Computed values

rhombohedral IrCuS$_{2}$ (R$\bar{3}$m) was studied in r²SCAN, where its electron mass m* in the basal (ab) plane equals 0.39 m_0 and its electron m* (∥ c) equals 0.36 m_0.
Within r²SCAN, cubic Fe$_{4}$WSc (F$\bar{4}$3m) is found to have a G-modulus of 90.7 GPa, a Young's modulus E of 229 GPa, a Poisson ratio of 0.27, a ρ$_{calc}$ of 9.25 g/cm3, a hydrostatic bulk modulus of 163 GPa and a universal anisotropy index (5G_V/G$_{R}$ + K$_{V}$/K$_{R}$ − 6) of 0.08.
Within r²SCAN, cubic Zn$_{2}$Nb (Fd$\bar{3}$m) is found to have a G-modulus of 96.5 GPa, a Young's modulus E of 240 GPa, a Poisson ratio of 0.24, a ρ$_{calc}$ of 8.41 g/cm3, a hydrostatic bulk modulus of 156 GPa and a universal anisotropy index (5G_V/G$_{R}$ + K$_{V}$/K$_{R}$ − 6) of 0.01.
Within r²SCAN, tetragonal SnPd$_{3}$La$_{2}$Ge$_{4}$ (P$\bar{4}$m2) is found to have a reflectance at 450 nm of 50 %, a reflectance at 550 nm of 52 %, a reflectance at 633 nm of 56 % and a reflectance at 650 nm of 54 %.